DFT results

Compound	Symmetry	Case	Theory	Remark	Result
NiCl$_{2}$(10$\bar{1}$4) with a single NiCl$_{2}$ unit added	-	reaction Ni* + 2 Cl* + H(Me2amd)(g) → NiCl(Me2amd)(g) + HCl(g) (Me2amd = N,N'-dimethylacetamidinate) at the added Ni atom (originally bonded to 4 Cl), surface unit cell of 1.44 nm²	rev-vdW-DF2//r2SCAN+rVV10	r2SCAN+rVV10 missed its lab check on which materials etch	overall reaction energy, normalized per atom removed 1.14 eV
HfZrO4	Pc	N on O's site next to N on O's site, polar orthorhombic phase, Hf and Zr in alternate (001) planes, charge +3, spin 1/2, on the O site with 2 Hf and 1 Zr at a mean 2.11 Å and the O site with 2 Hf and 2 Zr at a mean 2.19 Å, about C1 symmetry, nucleus: Zr with 5 O at 1.97 to 2.20 Å and 2 N at 2.26 to 2.42 Å, 2.42 Å from the atom with the most spin	PBEsol on HSE06 geometries	-	quadrupole interaction constant eQV_zz/h for zirconium-91 -56.5 MHz; local spin population from Voronoi analysis 0.071 electrons
a-InGaZnO (In:Ga:Zn = 5:1:6)	-	In atom (bonded to 5 O; 2.65 Å from the defect) at an O vacancy holding one H (charge -1; as H on metal; the missing O was bonded to 3 In and 1 Zn; nearest metals Zn at 1.7 Å, In at 1.9 Å, In at 2.7 Å, Zn at 3.1 Å and In at 3.2 Å)	HSE06 on r2SCAN geometries	such values missed their lab check, which had only other elements; a learned potential made the glass; metals trap two of the electrons, and in HSE06 such forms are almost never as stable as charge +1	¹¹⁵In NQCC (C_Q) -123 MHz
interstitial H in amorphous In-Sn-O with an In/Sn atomic ratio of 9/1	-	Fermi energy at E$_{C}$, chemical potential set by ½H$_{2}$	DD-PBE0	a learned potential made the glass; not checked against measurements; some of its traps are shallow in r2SCAN, and may ionise in a larger cell	standard deviation of the formation energy over sites, charge state -1 0.55 eV
a-GaZnO (Ga:Zn = 1:5)	-	nearest metal to an H on metal at interstitial H (charge -1)	HSE06 on r2SCAN geometries	such values missed their lab check; a learned potential made the glass; some sites include a lasting rearrangement of the glass; most sites probably have a lower form	arithmetic mean of the unsigned ⁶⁷Zn quadrupole couplings C_Q (eQV_zz/h) at 26 such zinc sites 20.6 MHz; minimum magnitude of the ⁶⁷Zn quadrupolar coupling constant C_Q over 26 sites where that atom is Zn 4.1 MHz; ⁶⁷Zn C_Q magnitude (max of 26 Zn sites) 41.7 MHz; standard deviation (1σ) of the magnitude of the ⁶⁷Zn quadrupolar coupling constant C_Q over 26 Zn sites 9.2 MHz; mean absolute value of C_Q(Zn-67) over the 23 sites bonded to 3 O plus 1 H 21.3 MHz; mean absolute value of C_Q(Zn-67) over the 3 sites bonded to 4 O plus 1 H 15.0 MHz
hexagonal Hf	#194	vacancy-mediated silicon diffusion, Hf-site substitutional–vacancy pair, vacancy also on the Hf site	optB86b-vdW on r2SCAN geometries	not checked against measurements	migration barrier within the (001) plane 1.00 eV; upper limit on the migration energy for diffusion in all three dimensions 1.14 eV; E$_{saddle}$,max (solute hops) − E$_{min}$ (solute–vacancy pair) 1.00 eV; solute–vacancy binding enthalpy at 0 K (positive when the pair is bound) 0.10 eV
HfO$_{2}$ on (001) germanium	-	added Cl atom (bonded to 1 Ge at 2.11 Å; 0.9 Å into the amorphous HfO2 from the interface) at a Ge dangling bond (backed by two Ge and one O) with added Cl (charge 0; 0.1 Å into the amorphous HfO2 from the interface) in a stack	HSE06 ΔSCF	atoms' shifts narrowly missed their lab check; one small model of the interface	Ge-VBM-referenced Cl 2p3/2 binding energy E$_{b}$ with single-line calibration to experiment 198.34 eV
short-circuited metal-ferroelectric-metal capacitor of P4mm PbTiO$_{3}$(001) with RuO$_{2}$-terminated SrRuO$_{3}$(001) as the metal	-	17 cation planes, terminated by PbO, cubic perovskite SrRuO$_{3}$ electrode lattice-matched to the film by strain, abrupt single-domain supercell, the film's outermost cations at the top interface exchanged entirely for Ca, polarized toward that Ca-substituted interface	r2SCAN+rVV10	not checked against measurements; a band edge is near the Fermi level in r2SCAN+rVV10, so carriers may spill into the film	P$_{z}$(E = 0) of the mid-film structure 63.1 μC cm⁻²